Calculated properties

r2SCAN+rVV10 predicts that monolayer boron phosphide on a polar monolayer of α-In2Se3-type Ga2Se3 (2×2 on √3×√3 cells, rotated by 30°, the polar layer strained to fit, the polar layer's dipole away from boron phosphide, which lies on its sixfold side) (remark: not checked against measurements) has a minus the ionisation energy measured to the vacuum above, at K in the supercell's folded Brillouin zone of -5.347 eV, a wavefunction weight on layer 1 from the bottom at the valence band edge Ev of 5 %, a wavefunction weight on layer 2 from the bottom at the valence band edge Ev of 95 %, a conduction band minimum at M of the folded supercell zone, referenced to the vacuum above of -4.617 eV, a layer 1 contribution to the CBM (layers counted from the bottom) of 98 % and a layer 2 contribution to the CBM (layers counted from the bottom) of 2 %. ωB97M-V//ωB97X-D3(BJ) gives the gas-phase dissociation Zr(OMe)4(SMe2) → Zr(OMe)3(SMe2) + OCH3 (remark: not checked against measurements) a bond dissociation energy D_0 of 4.81 eV.